Calculated properties

Formula	Space group	Method	g(EF) [per eV per atom]
Al2Rh4MnCr	No. 123	r2SCAN	0.34
SrLaAuZn	P4mm	r2SCAN	0.63
AuSb2As2	No. 12	r²SCAN+rVV10	0.30
La5Zn2Sn	I4/mcm	r2SCAN	0.73
BiY5S4	No. 12	r2SCAN	0.45
BiSb2	No. 8	r²SCAN+rVV10	0.046
PdTi2Hf	No. 99	r2SCAN	0.91
NbRuO4	No. 109	r2SCAN	0.11
AgPt2Sr5	No. 140	r2SCAN	0.62
Ga3Pd2Sc2Ge	No. 8	r2SCAN	0.26
AlTi4Si7	No. 119	r2SCAN	0.27
ZnAuAg2	No. 123	r2SCAN	0.28